{"compound": "rhombohedral lanthanum aluminum oxide", "space_group": "R-3c, no. 167", "system": "Ta in an interstitial position (Taᵢ)", "method": "r2SCAN with HSE06 band edges", "remark": "a lower state may be missing; the guest may have taken a host atom's site; an unsure finite-size correction", "zero-phonon line for hole capture in charge state +4 [eV]": 3.27, "E_rel (h⁺ capture at q = +4) [eV]": 0.81, "avg. phonon energy (h⁺ capture at q = +4) [meV]": 59, "lower-bound Huang-Rhys factor for capture of a hole by the defect with charge +4": 13.6, "classical barrier for nonradiative hole capture in charge state +4 [eV]": 1.86, "emission bandwidth at 300 K for hole capture by a center of charge +4 [eV]": 0.57}
{"compound": "gas-phase H₂S activation by MoCl₄ through oxidative addition to yield MoH(SH)Cl₄", "method": "transition-state theory with Eckart tunneling on CCSD(T)//ωB97X-D3(BJ)", "remark": "the same calculation in ωB97M-V missed its lab check on rates; needs a change of spin, so may be far slower; another path, which needs no crossing of spins, may set the rate; may be far slower at low pressure; its basis overbinds saddles with such heavy atoms, so the barrier is probably too low", "log10 of the high-pressure rate constant k_∞ (cm³ molecule⁻¹ s⁻¹) on the singlet potential energy surface at T = 100 °C": -28.6, "log10 of the high-pressure rate constant k_∞ (cm³ molecule⁻¹ s⁻¹) on the singlet potential energy surface at T = 200 °C": -25.4, "log10 of the high-pressure rate constant k_∞ (cm³ molecule⁻¹ s⁻¹) on the singlet potential energy surface at T = 300 °C": -23.4, "log10 of the high-pressure rate constant k_∞ (cm³ molecule⁻¹ s⁻¹) on the singlet potential energy surface at T = 400 °C": -21.9}
{"compound": "gaseous Mo(C6H8N)3 (C6H8N has SMILES Cc1ccc(C)[n-]1)", "system": "from the crystal with space group P21/c, 8 formula units per primitive cell", "method": "rev-vdW-DF2", "permanent dipole moment [D]": 5.15, "mean Mo–N bond distance [Å]": 2.216, "mean Mo–C bond distance [Å]": 2.304}
{"compound": "bulk diffusion of Co in fcc Rh", "method": "GGA-PBEsol", "remark": "the same calculation in r2SCAN missed its lab check", "ΔE_sub of Co relative to the most stable Co state there [eV]": 0.00, "energy difference between the substitutional Co–vacancy pair on Rh sites and the most stable state of Co there [eV]": 2.05}
{"compound": "wurtzite aluminum nitride", "system": "H–C defect pair (Hᵢ–C_{N}), charge +4, C1 symmetry, local vibrational mode: the 2nd highest of 4, a bend or wag of H across its bond to C", "method": "PBEsol at r2SCAN's lattice", "remark": "the structure may be metastable in r2SCAN", "harmonic wavenumber ν̃ [cm^-1]": 1289}
{"compound": "amorphous ternary oxide containing indium and zinc in a mole ratio of 1 to 2", "system": "O atom (bonded to 2 In and 2 Zn; to 2 In and 3 Zn without the defect; 2.87 Å from the defect) at an O vacancy holding two H (charge 0; as two H on metals; the missing O was bonded to 2 In and 2 Zn; nearest metals In at 2.1 Å, Zn at 2.2 Å, Zn at 2.4 Å, In at 2.8 Å and Zn at 3.0 Å)", "method": "HSE06 on r2SCAN geometries", "remark": "such values missed their lab check; a learned potential made the glass; includes a lasting rearrangement of the glass", "¹⁷O quadrupole coupling C_Q (eQV_zz/h) [MHz]": 1.78}
{"compound": "the aqueous cleavage of the Si-O bond of Si(OH)F2-OH by water", "system": "3 further explicit waters, in pure water, associative path", "method": "ωB97M-V/C-PCM//B3LYP-D4", "remark": "this method missed its lab check; the vibrations don't confirm a saddle", "ΔG_TS1 relative to the sum of the isolated reactants (Si–O bond making, T = 25 °C) [kJ mol⁻¹]": 28.5, "relative Gibbs energy of TS4 (Si-O bond breaking, 25 °C, separated reactants set to zero) [kJ mol⁻¹]": 27.9}
{"compound": "rock-salt MgO with 4 B for Mg and 2 Mg vacancies in 16 formula units", "system": "lowest arrangement found, stress-free, space group Cm", "method": "DD-PBE0 on r2SCAN+rVV10 geometries", "remark": "not checked against measurements; the rock-salt cell is partly reconstructed", "theoretical E_gap [eV]": 8.00}
{"compound": "molybdenum (Mo)", "space_group": "Im-3m, no. 229", "system": "interstitial O paired with Si substituting for Mo, 108-site supercell, 3.30 Å apart, sharing 2 host neighbours, O beside 4 Mo", "method": "RPBE on rescaled r2SCAN geometries", "remark": "not checked against measurements; the interaction reaches far, so further shells and periodic images may matter", "binding energy (positive for attraction) [eV]": 0.143}
{"compound": "the reaction CH3CH2I* → CH3CHI* + H* on Ru(0001) precovered with 1.3 dmpd per nm²", "system": "1.59 nm² cell, dmpd: 2,4-dimethylpentadienyl", "method": "rev-vdW-DF2", "remark": "this method missed its lab check on clean surfaces' barriers; only an estimate, as no saddle converged; further bonds break past the saddle", "E_TS − E_IS, with the adsorbed reactant as initial state [eV]": 0.92, "E_a,rev (from separately adsorbed products) [eV]": 0.92}
{"compound": "reaction TiCp2* → Ti(cyclo[CCHCHCHCH])(Cp)* + H* on Si/Ti-terminated Ti5Si3(0001)", "method": "harmonic transition-state theory on RPBE//rev-vdW-DF2", "remark": "the program warned about an electronic state", "log10 of the rate constant of the forward reaction in s⁻¹ at 200 °C": 7.1, "log10 of the rate constant of the forward reaction in s⁻¹ at 300 °C": 8.1, "log10 of the rate constant of the forward reaction in s⁻¹ at 400 °C": 8.7}
{"compound": "the aqueous cleavage of the Si-O bond of SiF3-OSiH3 (a cluster model of SiO2) by HF", "system": "1 further explicit water, etchant at 1 mol/L, associative path", "method": "r2SCAN-D4/SMD//B3LYP-D4", "remark": "this method missed its lab check; a structure keeps a stray imaginary mode", "free energy of intermediate 2 (an adduct) with respect to the isolated reactants at 25 °C [kJ mol⁻¹]": 16.4}
{"compound": "aminated m-HfO₂(001) (3.8 μ-NH₂ nm⁻², 3.8 μ-OH nm⁻²)", "system": "surface Hf atom (bonded to 5 O and N, and to O of the adsorbate; 1.2 Å below the adsorbate-free surface's top heavy atom) beside intact adsorbed HCOOH, coverage 0.95 per nm²", "method": "r2SCAN ΔSCF on r2SCAN+rVV10 geometries", "remark": "its lab check passed, but had no case like this; the surface is metastable, as it has a lower form; its calibration, in a metal, may not carry over; at best metastable, as a reacted form is lower; less sure for a transition metal in a compound", "Hf 4f7/2 binding energy (referenced to the vacuum level of the adsorbate-free surface, calibrated to one measured line) [eV]": 20.72}
{"compound": "SiH2Cl2 adsorbed on Si-terminated Mo3Si(110) precovered with 3.7 N(CH3)2 per nm²", "system": "1.35 nm² cell", "method": "RPBE//rev-vdW-DF2", "remark": "the same calculation in rev-vdW-DF2 missed its lab check on clean surfaces; the layer rearranges into a higher form than its reference, and a lower one may exist; the search may have missed a lower arrangement of the layer", "E_ad (negative = bound) [eV]": -0.25}
{"compound": "amorphous In-Ga oxide (In:Ga = 1:2)", "system": "O atom (bonded to 1 In and 2 Ga; 3.98 Å from the defect) at interstitial H (charge +1; as a hydroxyl; nearest metals Ga at 2.6 Å, Ga at 2.6 Å, Ga at 2.7 Å, Ga at 3.1 Å and In at 3.3 Å)", "method": "LAK on r2SCAN geometries", "remark": "such values missed their lab check; a learned potential made the glass; includes a lasting rearrangement of the glass", "¹⁷O quadrupole coupling C_Q (eQV_zz/h) [MHz]": 3.04}
{"compound": "ordered Hf₀.₅Zr₀.₅O₂", "space_group": "Pc, no. 7", "system": "W–N defect pair (W_{Hf}–N_{O}), an ordered alloy, in its lowest form at each charge", "method": "DD-r2SCAN", "remark": "the supercell may bias an open shell's anisotropy; not checked against measurements", "P_min (q = -1, E_F at VBM), lowest principal value of the elastic dipole tensor P_ij (P > 0 for expansion) [eV]": -2.9, "elastic dipole tensor, middle principal component, q = -1, E_F at VBM, positive if the defect expands the lattice [eV]": 2.3, "elastic dipole tensor, max. principal value (q = -1, E_F at VBM, > 0 for expansion) [eV]": 3.0}
{"compound": "H₃O⁺-driven hydrolytic Si–O bond breaking in aqueous solution for Si(CH₂OH)(OH)₂–OSiH₃, a cluster model of a low-k film or silane monolayer", "system": "3 further explicit waters, etchant at 1 mol/L, associative path", "method": "PBE0-D3(BJ)/SMD//B3LYP-D4", "remark": "this method missed its lab check; the change with temperature is unreliable; probably too high, as the hydronium must stay beside the bond", "log10 of the Eyring rate constant per bond (s⁻¹) at 80 °C and 1 M etchant": -0.8, "log10 of the Eyring rate constant per bond (s⁻¹) at 160 °C and 1 M etchant": -0.2}
{"compound": "a single Pd adatom at a B step (with a triangular microfacet) of Pt(111)", "method": "GGA-PBEsol", "distance to the nearest Pt atom at the step's foot [Å]": 2.57, "atoms-in-molecules (Bader) charge at the step foot [e]": 0.11, "absolute Hirshfeld spin magnetic moment at the base of the step [μ_B]": 0.00}
{"compound": "[Bi(C₆H₅O₂)(H₂O)₆]²⁺ = [Bi(C₆H₄O₂)(H₂O)₃]⁺ + 3 H₂O + H⁺ (aqueous)", "system": "ligand, in any protonation state: catecholate", "method": "r2SCAN-D4/SMD//B3LYP-D4 with no outer waters and a literature proton hydration energy", "remark": "the same calculation in ωB97M-V/SMD missed its lab check; the method's mean absolute error on like measurements is 4.0 log units", "ionisation constant pKa at 25 °C": -7.4}
{"compound": "tetragonal SrTiO3", "space_group": "I4/mcm", "system": "Al on Ti's site next to Nb on Ti's site, charge 0, atom: Al with 6 O at 1.92 to 1.93 Å, part of the defect", "method": "HSE06 ΔSCF on r2SCAN geometries", "remark": "such values missed their lab check, which had only other elements", "Al 2p XPS chemical shift vs. Al on the Ti site (q = -1) [eV]": 0.01}
{"compound": "aluminum antimonide (AlSb)", "space_group": "F-43m, no. 216", "system": "copper on the aluminum sublattice at the Sb-core 30° Shockley partial dislocation, Burgers vector 1/6⟨112⟩, line along ⟨110⟩, glide plane (111), core structure: glide set, with its core atoms paired along the line, one defect per 17.5 Å of line", "method": "HSE06 on r2SCAN geometries", "remark": "the same calculation in r2SCAN missed its lab check in Si; includes the potential of a charged line, which depends on the cell", "binding energy to the dislocation (positive = attractive) at a Fermi level 0.14 eV above the VBM [eV]": 0.90, "binding energy to the dislocation (positive = attractive) at a Fermi level 1.01 eV above the VBM [eV]": 0.62}
{"compound": "copper (Cu)", "space_group": "Fm-3m, no. 225", "system": "decohesion at a (111) layer of aluminum atoms substituting for copper, 9.04 Al per nm² or 1 per 2 primitive cells of the plane, neutral cell, cut between atomic planes 2.06 Å apart", "method": "RPBE on rescaled r2SCAN geometries", "remark": "not checked against measurements", "change in the work of rigid separation from the pure host value, per aluminum atom [eV]": -0.14, "maximum traction under rigid separation (estimated at the r2SCAN peak-traction opening) [GPa]": 16.5, "relative change in cohesive strength vs. the pure crystal (estimated at the r2SCAN peak-stress separation) [%]": -4.6}
{"compound": "SrO in the rock-salt structure with Ba occupying 2 of the 16 Sr sites in the cell", "system": "one quasi-random cell, stress-free, space group Fmmm, pseudocubic axes a ≤ b ≤ c, single domain at 0 K and fixed strain", "method": "r2SCAN+rVV10 with PBEsol's Born charges and ε∞", "remark": "this method missed its lab check", "average static dielectric constant": 20.2, "static ε_r (E ∥ a)": 20.1, "b-axis static dielectric constant": 20.1, "ε_c(0)": 20.3}
{"compound": "HfO₂:(Y,V) in the polar Pca2₁ phase, on 3.12% and 3.12% of cation sites respectively", "system": "stress-free, one quasi-random Hf30YVO64 cell, uniform polarization reversal through the tetragonal structure", "method": "r²SCAN", "remark": "not checked against measurements; the tetragonal structure is distorted", "transition-state energy for polarization switching, relative to the initial polar state [meV per formula unit]": 52.8, "ΔE(reversed − initial), same dopant site occupancy [meV per formula unit]": -4.8, "spontaneous polarisation along c, taken as half the switched charge [μC/cm2]": 46.9}
{"compound": "elementary step CH₃CH₂OH* → CH₂CH₂OH* + H* on Ir(111) precovered with 1.9 cyclopentadienyl groups per nm²", "system": "1.61 nm² cell", "method": "harmonic transition-state theory on RPBE//rev-vdW-DF2", "remark": "the layer has a lower arrangement that the search missed; any barrier to entering the layer is left out", "log10 of the reactive uptake coefficient at 300 °C, excluding site blocking by the layer": -16.3}
{"compound": "reaction Zr(N(CH3)2)4* + H* → Zr(N(CH3)2)3* + HN(CH3)2* on Al-terminated D023-ZrAl3(110)", "method": "harmonic transition-state theory on r2SCAN+rVV10//rev-vdW-DF2", "remark": "the same calculation in rev-vdW-DF2 missed its lab check on barriers", "log10 k_fwd (s⁻¹ per site, unit coverages) at 200 °C": 0.1, "log10 k_fwd (s⁻¹ per site, unit coverages) at 300 °C": 2.4, "log10 k_fwd (s⁻¹ per site, unit coverages) at 400 °C": 4.1, "log10 of the site-normalized backward rate constant in s⁻¹ at unit coverages, 300 °C": -2.6}
{"compound": "cubic yttrium(III) oxide", "space_group": "Ia-3, no. 206", "system": "O–Ge defect pair (Oᵢ–Ge_{Y}), charge +2, spin 1/2, on the Y site with 6 O at a mean 2.28 Å, about C1 symmetry, nucleus: Ge with 5 O at 1.80 to 1.97 Å, part of the defect, 3.09 Å from the atom with the most spin", "method": "r2SCAN on HSE06 geometries", "⁷³Ge NQCC (eQV_zz/h) [MHz]": -29.6, "∫(ρ↑ − ρ↓) dV over the atom's Voronoi cell [electrons]": -0.004}
{"compound": "HF adsorbed on Si-terminated tetragonal WSi2(112) precovered with 14.5 F per nm²", "system": "1.24 nm² cell", "method": "RPBE//rev-vdW-DF2", "remark": "the same calculation in rev-vdW-DF2 missed its lab check on clean surfaces; the surface itself rearranges; the layer rearranges into a lower form than its reference; the layer has a lower arrangement that the search missed; may include a further rebuilding of the surface", "E_ad (negative = bound) [eV]": -0.05, "change in adsorbate binding energy from the clean surface (positive = weakened, negative = strengthened) [eV]": 0.03}
{"compound": "4H-silicon carbide", "system": "N–S defect pair (Nᵢ–S_{C}), 4H polytype, charge 0, spin 1/2, on the hexagonal site of C, about C1 symmetry, nucleus: C with 4 Si at 1.84 to 1.88 Å, 1.84 Å from the atom with the most spin", "method": "DD-PBE0 on HSE06 geometries", "remark": "this charge is never the stable one", "A_iso(¹³C) [MHz]": 38.5, "anisotropic ¹³C HFC A_aniso (A∥ = A_iso + 2A_aniso) [MHz]": 2.06, "∫(ρ↑ − ρ↓) dV over the atom's Voronoi cell [electrons]": 0.036}
{"compound": "cobalt disilicide (CoSi₂)", "space_group": "Fm-3m, no. 225", "system": "one F atom captured by the Si monovacancy, F next to 1 Si and 2 Co, including the vacancy's formation, F taken from F2 gas, removed Si referred to the pure element", "method": "r2SCAN+rVV10 on rescaled r2SCAN geometries", "remark": "not checked against measurements", "E_sol (no ZPE) [eV]": 0.50, "dissolution energy with r2SCAN zero-point correction [eV]": 0.53}
{"compound": "Ir adatom on single-layer 1T-HfSe₂", "method": "r2SCAN+rVV10", "remark": "this method missed its lab check on metal adatoms; may depend on the cell and k-mesh", "adatom adsorption energy E_ads (gas-phase atom as zero, negative if bound) [eV]": -4.912}
{"compound": "zinc-blende GaP", "space_group": "F-43m", "system": "Cd on Ga's site next to a vacancy of P, charge +1, spin 1/2, about Cs symmetry, nucleus: P with 4 Ga at 2.36 Å, 5.79 Å from the atom with the most spin, mean of 2 alike", "method": "DD-PBE0 on HSE06 geometries", "remark": "this charge is never the stable one", "∫(ρ↑ − ρ↓) dV over the atom's Voronoi cell [electrons]": 0.004}